Calculated properties

TaIr<sub>12</sub>In<sub>3</sub>B<sub>2</sub> (R3m) by DFT-r2SCAN → total magnetic moment per atom 0.00 μB/atom
MnAl<sub>6</sub> (Cmcm) by DFT-r2SCAN → mean atomic volume 15.2 A^3/atom
CuFeSc2O5 (P-6m2) by r²SCAN+U → stabilisation energy of the lowest-energy order found (collinear or non-collinear) with respect to the candidate's own magnetic order 16.3 meV per magnetic atom, energy lowering due to spin noncollinearity with the structure frozen 21.5 meV per magnetic atom, ∠(S<sub>i</sub>, S<sub>j</sub>) for the closest spins that are neither parallel nor antiparallel 120 °, energy lowering from the most stable collinear to a non-collinear spin structure 16.3 meV per magnetic atom, stabilisation energy of non-coplanar magnetic order with respect to the lowest-energy planar or collinear order 0.0 meV per magnetic atom, energy of the FM state above the lowest magnetic order (collinear or noncollinear) 253 meV per magnetic atom
FeCoIrPt (P4/mmm) by DFT-r2SCAN → shear modulus μ 114 GPa, tensile modulus 293 GPa